We ran r²SCAN on the (11-20) surface of BaPdZnAl in R3m (6.5 Å film) and found that its work function is 2.31 eV.
We ran HSE03 on the (100) face of BaMgPtGe2 in I-4m2, No. 119 (8.8 Å thick film) and found that its work function is 3.26 eV.